First-principles data

Crystal & Space group & System & Functional & Remark & Result \\
\hline
gaseous WF3⁺ & - & singlet, cation of: tungsten trifluoride & ωB97X-D3(BJ) & a ground state's spin is unsure & W-F distance (center to ligand) 1.777 Å; smallest F-W-F angle 116 degrees; largest F-W-F angle 124 degrees \\
the aqueous cleavage of the Si-H bond of Si(SiH3)F2-H (a cluster model of silicon) by HF & - & 3 further explicit waters, etchant at 1 mol/L, associative path & r2SCAN-D4/SMD//B3LYP-D4 & this method missed its lab check & Gibbs energy barrier at 25 °C (largest rise from the reactants or any minimum reached first) 30.1 kJ/mol; log10 of the Eyring rate per bond in s⁻¹ (25 °C, 1 mol/L of etchant) 7.5 \\
Al at the Σ11 [1$\bar{1}$0] symmetric tilt grain boundary with (113) boundary plane in fcc Ir & - & substitutional at Ir site, 8.16 solute atoms/nm² & r2SCAN meta-GGA & - & shortest Al-Ir distance 2.51 Å; shortest Al-Al distance 2.72 Å; Bader charge of the Al solute 2.22 e; expansion normal to the boundary, relative to the clean one -0.09 Å \\
the gas-phase reaction Bi(NEtMe)3 → BiH(NEtMe)2 + MeN=CHMe & - & - & CCSD(T)//PBE0-D3(BJ) & not checked against measurements & reaction enthalpy at 298 K 82.1 kJ/mol \\
rutile GeO2 & P42/mnm & interstitial H, in its lowest form at each charge & DD-r2SCAN & not checked against measurements & lowest principal value of the elastic dipole (positive if it expands the crystal) (charge +1, Fermi level at the valence band top) -1.5 eV; middle principal value of the elastic dipole (positive if it expands the crystal) (charge +1, Fermi level at the valence band top) 4.3 eV; highest principal value of the elastic dipole (positive if it expands the crystal) (charge +1, Fermi level at the valence band top) 11.6 eV \\
the fourth transition state in the aqueous cleavage of the Hf-O bond of Hf(OH)3-OAl(OH)2(H2O) (a cluster model of doped or mixed HfO2) by H2O2 (keeping its O-O bond) & - & 3 further explicit waters, etchant at 1 mol/L, a path on which the metal first binds the new group; at this point: Hf-O breaks & ωB97M-V/SMD//B3LYP-D4 & - & Hf-O Wiberg bond order (bond to the leaving group) 0.06; intrinsic atomic orbital charge on the central Hf 1.78 e; intrinsic atomic orbital charge on the leaving O -0.92 e \\
an extra Ga atom in organosilicate glass (SiCOH) with CH2 as a quarter of its bridges & - & charge +1, Fermi level at mid-gap, mean over cells' lowest sites & DD-PBE0 on r2SCAN geometries & not checked against measurements; the glass is a bond-switching model & solution energy (against a free Ga atom) -1.41 eV \\
Mo(110), with half a layer of O in threefold hollows (2×1) & - & C atom (bonded to 3 H and C) of intact adsorbed EtSH, coverage 0.89 per nm² & r2SCAN on r2SCAN+rVV10 geometries & at best metastable, as a reacted form is lower & Bader charge of C (ground state) 0.06 e \\
homogeneous gas reaction MoO$_{2}$F$_{2}$ + SiH$_{4}$ → MoO(SiH$_{3}$)(OH)F$_{2}$ (addition route) & - & - & transition-state theory with Eckart tunneling on ωB97M-V//ωB97X-D3(BJ) & not checked against measurements; may be far slower at low pressure & log10 of the rate constant in cm³ molecule⁻¹ s⁻¹ (100 °C, high-pressure limit) -36.0; log10 of the rate constant in cm³ molecule⁻¹ s⁻¹ (200 °C, high-pressure limit) -31.3; log10 of the rate constant in cm³ molecule⁻¹ s⁻¹ (300 °C, high-pressure limit) -28.1; log10 of the rate constant in cm³ molecule⁻¹ s⁻¹ (400 °C, high-pressure limit) -25.7 \\
substitutional Al on an In site with added H near the amorphous Al$_{2}$O$_{3}$/amorphous In$_{3}$GaZn$_{2}$O$_{8}$ interface & - & in the amorphous In$_{3}$GaZn$_{2}$O$_{8}$, 2.3 Å away from interface 1 & HISS & one site in one model; not checked against measurements & passivation reaction energy (negative if exothermic) exchanging atoms with H2 molecules (Fermi level at mid-gap of amorphous In3GaZn2O8) -2.81 eV \\
pristine Al(111) & - & Cl atom (in ClMoO2; bonded to Mo) of the adsorbed product of the step MoO2Cl2 → MoO2Cl* + Cl*, adsorption density 0.91 nm⁻² & r2SCAN+rVV10 & not fully relaxed in its magnetic state; the product may have lower forms & bond length Cl-Mo 2.31 Å; height above the adsorbate-free surface's top heavy atom 3.5 Å \\
methylated a-SiO$_{2}$ (SiOCH model) with 2.8 Si-CH$_{3}$ and 1.4 OH per nm² & - & MoO2Cl2 adsorbed on a full inhibitor layer of trimethoxy(propyl)silane (bound by Si(nPr)(OMe)3 + H* → SiC5H13O2* + CH4O; 0.7 per nm²), 1.45 nm² supercell, gas pressure 10 Pa & transition-state theory on ωB97M-V//r2SCAN+rVV10 & not checked against measurements; one patch of a glass that a learned potential made; the slab may have a lower form; with estimated vibrations & log10 of the equilibrium fractional coverage by the intact molecule, ignoring reactions (400 °C) -9.9 \\
β-Si3N4(0001) with 6.0 NH2 and 6.0 NH per nm² & - & etch step (*N)2(*NH)SiF + HCOOH(g) → (*N)2SiF(OCHO)···*NH2 (HCOOH adding across the Si-N back bond (to *NH)), 1.50 nm² cell & ωB97M-V//r2SCAN+rVV10 with a CCSD(T) cluster correction & r2SCAN+rVV10 missed its lab check on barriers; a lower path may exist & activation barrier (from the adsorbed state) 1.16 eV; transition-state energy (relative to the separated reactants) 0.55 eV; reverse barrier (from an intermediate) 0.11 eV \\
ZrO$_{2}$ + 3.12 at.% Ca (cation basis), orthorhombic Pbca, antipolar, with 1.56% of O sites empty to balance the dopant charge & - & on a (001) polar-phase template at -2% epitaxial strain, in its own energetically favored orientation, one Zr$_{31}$CaO$_{63}$ quasirandom configuration & DFT (PBEsol) & not checked against measurements & energy relative to the polar Pca21 film -38.7 meV per formula unit \\
gaseous RuH(NH2)(CO)3 & - & - & ωB97X-D3(BJ) & - & dipole moment 1.17 D \\
a-InGaZnO$_{4}$ (cooling rate 3 K/ps) & - & In atom (with a share of the trapped electrons; neighbours O at 2.06, 2.11, 2.14 and 2.25 Å; nearest metal Ga at 2.77 Å; 1.98 Å from the defect) at an O vacancy (charge 0; the missing O was bonded to 2 In, 1 Ga and 1 Zn; nearest metals Ga at 1.5 Å, Zn at 1.8 Å, In at 2.0 Å, In at 2.5 Å and Zn at 3.3 Å) & HSE06 ΔSCF on r2SCAN geometries & not checked against measurements; a learned potential made the glass & core-level In 3d binding-energy shift (relative to its element's mean in the defect-free film) -0.17 eV \\